First-principles data

We ran PBE on the (11-20) surface of Si3Ge2Sn in P3m1 (8.1 Å film, hydrogen-capped) and found that its electron affinity is 3.37 eV.

We ran PBEsol on orthorhombic Fe₂PtPd (110) in Pmmm, no. 47 (6.5 Å thick layer) (remark: doubtful) and found that its spin polarization near E_F is -66.03 %.

When trigonal ScSnGeSbSe₂S₃ in P3m1, no. 156 is calculated with r2SCAN, the harmonic mean of the directional hole effective masses is 1.056 m_e.

We ran PBEsol+D3(BJ) on tetragonal SrAgSF (100) in P4/nmm, no. 129 (8.1 Å thick layer) and found that its electron affinity is 2.99 eV.

When a neutral Se vacancy (site 4 of 4) in WSSe in Pm (24-atom cell, from the pure elements) is calculated with rev-vdW-DF2, the E_form is 2.71 eV.

As measured, Y (P63/mmc) has a band gap of 0 eV (α, a metal, no gap). We ran WC on hcp Y in P63/mmc and found that its calculated E_g is 0.00 eV.

When the (110) surface of TiCoCuAl in P4mm (7.9 Å film) is calculated with PBEsol, the E_surf is 1.86 J/m2.

When L12 LaPd₃ (111) (4.9 Å thick layer) is calculated with PBE, the electronic density of states near the Fermi level (within about 0.2 eV) is 0.336 states/eV per atom.

We ran PET-MAD-S 1.6 (machine-learned potential) on hexagonal CaMgSi (11-20) in P-6m2, no. 187 (6.9 Å thick layer) and found that its E_surf is 1.07 J/m2.

In the lab, K2SiF6 (Fm-3m) shows a formation enthalpy of -2956 kJ/mol (298 K). We ran r2SCAN on hieratite (K₂SiF₆) and found that its formation enthalpy is -3.42 eV per atom.

We ran HSE06@PBE on tetragonal ordered Zn₂Sn₀.₅Si₀.₅O₄ in I-4, no. 82 and found that its calculated largest gap near E_F is 3.636 eV and its calculated HOMO-LUMO gap is 3.636 eV.

When cubic NbFeSb (110) in F-43m, no. 216 (6.2 Å thick layer) is calculated with PET-OMat-S (machine-learned potential), the E_surf is 1.76 J/m2.

We ran PBE on the (100) surface of NbSiAs in P4/nmm (3.5 Å film) and found that its work function is 4.28 eV.

When triclinic AlIn₃Ga₂As₆ in P1, no. 1 is calculated with HSE06+D3(BJ) (remark: doubtful: it includes the strain energy of another functional's geometry), the enthalpy of mixing ΔH_mix from the Cc end members In₂GaAs₃ and Al₂GaAs₃ is 4.385 meV atom⁻¹.

When orthorhombic MnCoP in Pnma, no. 62 is calculated with r2SCAN, the electronic density of states near the Fermi level (within about 0.4 eV) is 0.317 states/eV per atom, the spin polarization near E_F is -26.97 % and the largest single-site spin moment (m_max) is 3.083 μB.

When a neutral vacant Zr site (4-fold site) in tetragonal ordered Hf₀.₂₅Zr₀.₅Ti₀.₂₅O₂ in I-4, no. 82 (24-atom simulation cell, with respect to the elemental phases) is calculated with PBEsol (remark: doubtful: it includes the strain energy of another functional's geometry), the E_form is 13.66 eV.